{"compound": "rhombohedral HgMg5SSe5", "space_group": "R3, rhombohedral", "method": "AM05", "remark": "doubtful: it includes the strain energy of another functional's geometry", "formation energy [eV atom⁻¹]": -1.0}
{"compound": "cubic Cs2I6Th", "space_group": "Fm-3m, cubic", "method": "MACE-MPA-0 (machine-learned potential)", "formation energy [eV atom⁻¹]": -1.6}
{"compound": "fluorite zirconia", "expt.": "ZrO2 (baddeleyite, P21/c): formation enthalpy = -1100.6 kJ/mol (298 K)", "method": "LDA", "remark": "doubtful: it includes the strain energy of another functional's geometry", "formation energy [eV atom⁻¹]": -3.8}
{"compound": "orthorhombic Ag2BGaSe4", "space_group": "Ama2, orthorhombic", "method": "r2SCAN", "remark": "doubtful: it includes the strain energy of another functional's geometry", "formation energy [eV atom⁻¹]": -0.3}
{"compound": "rhombohedral AuCu2Sc4Zn", "space_group": "R-3m, rhombohedral", "method": "PET-MAD-S 1.6 (machine-learned potential)", "formation energy [eV atom⁻¹]": -0.5}
{"compound": "orthorhombic Sb2Sc3Se", "space_group": "Immm, orthorhombic", "method": "PET-OMAD-S (machine-learned potential)", "formation energy [eV atom⁻¹]": -1.2}
{"compound": "cubic K3MoTe4", "space_group": "I-43m, cubic", "method": "r2SCAN", "formation energy [eV atom⁻¹]": -0.8}
{"compound": "tetragonal AgAsCdS4", "space_group": "I-4, tetragonal", "method": "RPA@r2SCAN", "formation energy [eV atom⁻¹]": -0.4}
{"compound": "Cu4SrCS", "space_group": "P-6m2", "method": "PET-MAD-S 1.6 (machine-learned potential)", "formation energy [eV atom⁻¹]": 0.4}
{"compound": "hexagonal MoNi3", "space_group": "P6_3/mmc, hexagonal", "method": "RPA@r2SCAN", "formation energy [eV atom⁻¹]": 0.0}
{"compound": "Zr6AlSnC2", "space_group": "Fm-3m", "method": "MACE-MPA-0 (machine-learned potential)", "formation energy [eV atom⁻¹]": -0.6}
{"compound": "tetragonal MoWZr2", "space_group": "P4mm, tetragonal", "method": "SCAN", "remark": "doubtful: it includes the strain energy of another functional's geometry", "formation energy [eV atom⁻¹]": 0.0}